Calculated properties

- clean (0001) surface of ruthenium, full inhibitor layer of hexanethiol (bound by HexSH → C6H13S* + ½ H2), 1.57 nm² supercell, coverage of 5.7 molecules/nm²: r2SCAN+rVV10 largest opening diameter after removal of the most weakly bound molecule 1.2 angstrom, θ_vdW 0.99, largest opening diameter 0.4 angstrom, mean z_top of the molecules above the surface 10.6 angstrom
- monoclinic HfO2(001) after amination to coverages of 3.8 nm⁻² bridging NH2 and 3.8 nm⁻² bridging OH, full inhibitor layer of aniline (bound by aniline + NH2* → C6H6N* + NH3), 1.06 nm² supercell, coverage of 3.8 molecules/nm²: r2SCAN+rVV10 (remark: the slab has a lower form) largest opening diameter after removal of the most weakly bound molecule 4.9 angstrom, θ_vdW 0.88, largest opening diameter 0.9 angstrom, mean z_top of the molecules above the surface 5.1 angstrom
- low-cristobalite SiO2(101) carrying 4.9 single (non-geminal) silanols per nm², full inhibitor layer of (dimethylamino)trimethylsilane (bound by SiMe3(NMe2) + H* → SiC3H9* + C2H7N), 1.63 nm² supercell, coverage of 2.5 molecules/nm²: r2SCAN+rVV10 largest opening diameter after removal of the most weakly bound molecule 5.7 angstrom, θ_vdW 0.76, largest opening diameter 2.5 angstrom, mean z_top of the molecules above the surface 3.4 angstrom
- a-Al2O3 with a surface OH coverage of 7.2 per nm², full inhibitor layer of trimethoxy(phenyl)silane (bound by SiPh(OMe)3 + H* → SiC8H11O2* + CH4O), 1.11 nm² supercell, coverage of 2.7 molecules/nm²: r2SCAN+rVV10 (remark: one patch of a glass that a learned potential made; sensitive to the site; the full layer is bonded otherwise than a lone molecule; the slab has a lower form) largest opening diameter after removal of the most weakly bound molecule 3.9 angstrom, θ_vdW 0.93, largest opening diameter 1.8 angstrom, mean z_top of the molecules above the surface 6.5 angstrom
- bare Cu(111), full inhibitor layer of (dimethylamino)trimethylsilane (bound by SiMe3(NMe2) → SiC5H14N* + ½ H2), 1.48 nm² cell, 2.7 molecules per nm²: r2SCAN+rVV10 (remark: the full layer is unfavourable at 200 °C and 100 Pa; the full layer's count is a toss-up; this layer may not form) largest opening diameter after removal of the most weakly bound molecule 5.2 angstrom, θ_vdW 0.98, largest opening diameter 0.5 angstrom, mean z_top of the molecules above the surface 6.2 angstrom